manganese at the Σ5 (310)[001] symmetric tilt grain boundary in fcc copper, one impurity atom per 0.81 nm² by r2SCAN (remark: not checked against measurements) → free-surface segregation energy from a substitutional site in bulk Cu (negative if bound) (solute at its most stable site on either fracture surface) -0.19 eV